Simulation summary

orthorhombic PbCd5Sn4Se2Te8 (space group Amm2) | mBEEF | density of states within about 0.4 eV of the Fermi level 0.177 states/eV per atom